Simulation summary

Compound, Space group, Case, Theory, Remark, Energy of formation [eV]
InCuTeS, No. 9, "neutral In monovacancy, at the In-rich extreme", r2SCAN+rVV10, "ends as Cu on In's site, 4.4 Å from a vacancy of Cu", 1.8